Within a mean-field microkinetic model on RPBE//rev-vdW-DF2 (worse than guessing on published processes), a thermal ALD recipe for PtSi (pulse order: Pt(CH₂CHCH₂)₂, SiH₂Cl₂) on PtSi(011) with Si surface termination (b < a < c cell) (doses: 10 Pa for 2 s then 100 Pa for 10 s, with 5 s purges) (remark: this model missed its lab check; growth from the precursor alone may be false; the model has no sink for the precursor's carbon, so any that stays limits growth; saturation is unsure, as dense layers rebuild the surface; no growth of PtSi, with solid C favoured; that may be false, as this functional puts deposition too far uphill; not yet steady) is found to have a net growth per cycle (GPC) of Pt at 200 °C of 0.00 atoms/nm², a net growth per cycle (GPC) of Si at 200 °C of 0.00 atoms/nm², a net growth per cycle (GPC) of Pt at 300 °C of 0.0085 atoms/nm², a net growth per cycle (GPC) of Si at 300 °C of 0.015 atoms/nm², a net growth per cycle (GPC) of Pt at 400 °C of 0.013 atoms/nm² and a net growth per cycle (GPC) of Si at 400 °C of 0.00 atoms/nm².